First-principles data

## the gas-phase ligand exchange SiF4 + SiH3N(CH3)2 → SiF3N(CH3)2 + SiH3F
ωB97X-D3(BJ) results
entropy change of the reaction at 298 K and 1 bar: 8.7 J/(mol K)
ΔZPE of reaction: 0.2 kJ mol⁻¹

## pristine RuAl (110) facet, surface Ru atom (bonded to 6 Al and 4 Ru, and to C of the adsorbate; 0.1 Å above the adsorbate-free surface's top heavy atom) beside intact adsorbed CF3, coverage = 1.00/nm2
r2SCAN+rVV10 results
remark: at best metastable, as a reacted form is lower
minimum bond distance r_min(Ru–Al): 2.59 angstrom
max. Ru-Al bond distance: 2.73 angstrom
Ru-Ru bond length (min): 2.91 angstrom
longest Ru–Ru bond: 3.04 angstrom
bond length between surface Ru and adsorbate C: 2.08 angstrom

## lithium aluminide [Fd-3m, No. 227], Al–vacancy pair on the Li sublattice
r2SCAN results
remark: not checked against measurements
volume of migration: 4.0 Å3
attempt frequency from Vineyard theory: 4.6 THz
imaginary mode frequency at the transition state (absolute value): 2.9 THz

## gas-phase dissociative electron attachment e⁻ + tBuI → tBu⁻ + I, parent molecule: tert-butyl iodide
r2SCAN-D4//ωB97X-D3(BJ) results
remark: not checked against measurements
0 K thermochemical threshold energy: 2.30 eV